Simulation summary

With transition-state theory on optB88-vdW//r2SCAN+rVV10, we obtain for bis(ethylcyclopentadienyl)ruthenium adsorbed on a full inhibitor layer of ethanethiol (bound by EtSH → C2H5S* + ½ H2; 6.3 per nm²) on clean Ru(0001) (1.57 nm² supercell, gas pressure 10 Pa) (remark: not checked against measurements; with estimated vibrations) a log10 of the equilibrium fractional coverage of the molecular (non-dissociated) precursor state at 250 °C, ignoring its reactions of -6.9. Calculations on MoF6 adsorbed on a full inhibitor layer of trimethoxy(propyl)silane (bound by Si(nPr)(OMe)3 → SiC5H13O2* + CH2O* + ½ H2; 2.0 per nm²) on clean W(110) (1.48 nm² supercell, gas pressure 10 Pa) with transition-state theory on optB88-vdW//r2SCAN+rVV10 (remark: not checked against measurements; the adsorbed precursor is ionized, so this holds only at about one per cell; with estimated vibrations) yield a log10 of the equilibrium fractional coverage of the molecular (non-dissociated) precursor state at 400 °C, ignoring its reactions of 0.0. Calculations on MoO2Cl2 adsorbed on a full inhibitor layer of 2,2,6,6-tetramethyl-3,5-heptanedione (enol) (bound by Hthd + OH* → C11H19O2* + H2O; 1.4 per nm²) on amorphous SiO2 with 4.1 OH per nm² (1.45 nm² cell, gas at 10 Pa) with transition-state theory on HSE06-D3(BJ)//r2SCAN+rVV10 (remark: not checked against measurements; one patch of a glass that a learned potential made; the reference layer relaxed to a lower form; the slab has a lower form; with estimated vibrations) yield a log10 of the equilibrium fractional coverage of the molecular (non-dissociated) precursor state at 400 °C, ignoring its reactions of -8.1. Calculations on dicarbonyl(methylcyclopentadienyl)(nitrosyl)molybdenum adsorbed on a full inhibitor layer of acetylacetone (enol) (bound by Hacac + NH2* → C5H7O2* + NH3; 3.4 per nm²) on amorphous Si3N4 film surface with NH2 and NH site densities of 4.3 and 4.3 nm⁻², respectively (1.16 nm² supercell, gas pressure 10 Pa) with transition-state theory on r2SCAN+rVV10 (remark: not checked against measurements; one patch of a glass that a learned potential made; the slab has a lower form; with estimated vibrations) yield a log10 of the equilibrium fractional coverage of the molecular (non-dissociated) precursor state at 250 °C, ignoring its reactions of -8.6. With transition-state theory on r2SCAN+rVV10, we obtain for NH3 adsorbed on clean Mo(110) (1.12 nm² supercell, gas pressure 10 Pa) a log10 of the equilibrium fractional coverage of the molecular (non-dissociated) precursor state at 250 °C, ignoring its reactions of -0.3. With transition-state theory on rev-vdW-DF2//r2SCAN+rVV10, we obtain for RuO4 adsorbed on a full inhibitor layer of butanal (bound by butanal → C4H7O* + ½ H2; 5.6 per nm²) on bare TiN(100) (1.78 nm² cell, gas at 10 Pa) (remark: not checked against measurements; each molecule is taken to wait as the bound ion; the adsorbed precursor is ionized, so this holds only at about one per cell; with estimated vibrations) a log10 of the equilibrium fractional coverage of the molecular (non-dissociated) precursor state at 250 °C, ignoring its reactions of -4.1. With transition-state theory on rev-vdW-DF2//r2SCAN+rVV10, we obtain for HfI4 adsorbed on clean Cu(111) (0.88 nm² supercell, gas pressure 10 Pa) (remark: this method missed its lab check on desorption) a log10 of the equilibrium fractional coverage of the molecular (non-dissociated) precursor state at 250 °C, ignoring its reactions of 0.0. With transition-state theory on r2SCAN+rVV10, we obtain for MoOF4 adsorbed on a full inhibitor layer of (dimethylamino)trimethylsilane (bound by SiMe3(NMe2) + H* → SiC3H9* + C2H7N; 2.7 per nm²), less one molecule per cell, on amorphous Al2O3 with 7.2 OH per nm² (1.11 nm² cell, gas at 10 Pa) (remark: not checked against measurements; one patch of a glass that a learned potential made; the slab has a lower form; with estimated vibrations) a log10 of the equilibrium fractional coverage of the molecular (non-dissociated) precursor state at 400 °C, ignoring its reactions of -2.5.